According to r2SCAN+U, Ba3Mo2O8 (space group C2) has a mean force-constant self-term for Ba of 89 N/m, a mean force-constant self-term for Mo of 640 N/m and a mean force-constant self-term for O of 190 N/m.